Computed values

WS2, nanosheet, biaxially strained in plane by +4% by CHGNet 0.3.0+D3(BJ) (machine-learned potential) → energy relative to the unstrained cell 45.24 meV/atom, mean in-plane stress, positive in tension 6.028 N/m
ordered In0.5Al0.5ScO3 (space group R3), +1.5% biaxial (0001) strain at constant perpendicular cell length by LAK (remark: doubtful: it includes the strain energy of another functional's geometry) → energy relative to the unstrained cell -19.26 meV/atom
Rb2KAsF6 (space group Fm-3m), [001], [110] shear strain component = +2.25% by r2SCAN meta-GGA → energy relative to the unstrained cell 0.216 meV/atom, shear stress 0.150 GPa
ordered Ba0.5Sr0.5RuO3 (space group Imm2), -1% biaxial strain parallel to (001) by SevenNet-l3i5 (machine-learned potential) → energy relative to the unstrained cell 2.007 meV/atom, mean in-plane stress, positive in tension -2.456 GPa
FeSb2 (space group I4/mcm), +1% uniaxial strain along [001], other dimensions held by MACE-MPA-0 (machine-learned potential) → energy relative to the unstrained cell 0.832 meV/atom, uniaxial stress, positive in tension 1.329 GPa
GeSi2N4 (space group P21/m), -2% biaxial strain parallel to (001) by PET-OMAD-S (machine-learned potential) → energy relative to the unstrained cell 11.32 meV/atom, mean in-plane stress, positive in tension -8.385 GPa
portlandite CaH2O2, +1.5% biaxial strain parallel to (0001) by r²SCAN+D4 → energy relative to the unstrained cell 1.591 meV/atom, mean in-plane stress, positive in tension 1.986 GPa
ordered InSb0.25As0.75 (space group P3m1), +1.6% biaxial strain parallel to (0001) by TPSS → energy relative to the unstrained cell 4.382 meV/atom, mean in-plane stress, positive in tension 1.465 GPa
InAl2BP4 (space group P3m1), +1.5% uniaxial strain along [0001], other dimensions held by DFT (PBEsol) → energy relative to the unstrained cell 2.826 meV/atom, uniaxial stress, positive in tension 3.152 GPa
In2Ag3Sn2 (space group C2/m), +1.5% shear strain between [100] and [010] by PET-MAD-S 1.6 (machine-learned potential) (remark: doubtful) → energy relative to the unstrained cell 0.142 meV/atom, shear stress 0.137 GPa
KIn2CSb (space group P4mm), +1.5% biaxial strain parallel to (001) by MACE-MPA-0 (machine-learned potential) → energy relative to the unstrained cell 2.122 meV/atom, mean in-plane stress, positive in tension 0.774 GPa
ordered In0.2Al0.8As0.8Sb0.2 (space group Imm2), under uniaxial strain of +2.4% in the [100] direction by MACE-MPA-0 (machine-learned potential) → energy relative to the unstrained cell 3.447 meV/atom, uniaxial stress, positive in tension 1.779 GPa
forsterite (Mg2SiO4), under uniaxial strain of +1.5% in the [100] direction by rigid-ion Morse (force field) → energy relative to the unstrained cell 1.020 meV/atom, uniaxial stress, positive in tension 2.017 GPa
ordered Cd0.5Zn0.5O (space group P3m1), [0001], [1-100] shear strain component = +4.5% by MACE-MPA-0 (machine-learned potential) → energy relative to the unstrained cell 1.621 meV/atom, shear stress 0.779 GPa
Co3Cu4Pt (space group P3m1), +2.4% biaxial (0001) strain at constant perpendicular cell length by MACE-MPA-0 (machine-learned potential) → energy relative to the unstrained cell 16.37 meV/atom, mean in-plane stress, positive in tension 8.320 GPa
SnSi2CGe2 (space group Imm2), +2% biaxial strain parallel to (001) by DFT (PBEsol) → energy relative to the unstrained cell 6.355 meV/atom, mean in-plane stress, positive in tension 2.620 GPa
Sc3P2 (space group P4/m), -1.5% biaxial strain parallel to (001) by SevenNet-l3i5 (machine-learned potential) → energy relative to the unstrained cell 4.624 meV/atom, mean in-plane stress, positive in tension -2.631 GPa
W2MoO9 (space group Cmmm), [001], [100] shear strain component = +2.25% by DFT (PBEsol) → energy relative to the unstrained cell 1.377 meV/atom, shear stress 1.346 GPa
TiV3O8 (space group C2/m), [100], [010] shear strain component = +2.25% by SevenNet-l3i5 (machine-learned potential) → energy relative to the unstrained cell 1.295 meV/atom, shear stress 1.766 GPa
W4SSe7 (space group P3m1), +2.4% uniaxial strain along [1-100] by GFN1-xTB (tight binding) → energy relative to the unstrained cell 5.667 meV/atom, uniaxial stress, positive in tension 3.957 GPa
Si7Ge3Sn4 (space group Imm2), under uniaxial strain of +1% in the [010] direction by GFN1-xTB (tight binding) → energy relative to the unstrained cell 0.594 meV/atom, uniaxial stress, positive in tension 0.706 GPa
ordered Ga0.5Al0.5N (space group P3m1), +2% biaxial (11-20) strain at constant perpendicular cell length by PBE+D3 → energy relative to the unstrained cell 11.47 meV/atom, mean in-plane stress, positive in tension 8.383 GPa
Hg-1223 (HgBa2Ca2Cu3O8), under uniaxial strain of +1.6% in the [100] direction by MACE-MPA-0 (machine-learned potential) → energy relative to the unstrained cell 1.730 meV/atom, uniaxial stress, positive in tension 2.221 GPa
TaVO5 (space group P21/m), +3.6% biaxial strain parallel to (001) by PBE+D3(BJ) → energy relative to the unstrained cell 23.02 meV/atom, mean in-plane stress, positive in tension 8.037 GPa